Simulation summary

At the r2SCAN+rVV10 level, a (2 1 3) slab of Rb2OsO2F4 [I4/mmm] shows an E_surf of 0.24 J/m2.
According to DFT-r2SCAN, a (1 1 0) slab of antiperovskite Mn3NiN has an E_surf of 1.66 J/m2.